First-principles data

[HSE06 hybrid DFT] FeZn₂ (Cmcm): formation energy = -0.02 eV/atom
[HSE06 hybrid DFT] InAlSe₃ (R32) (remark: doubtful: it includes the strain energy of another functional's geometry): formation energy = -0.73 eV/atom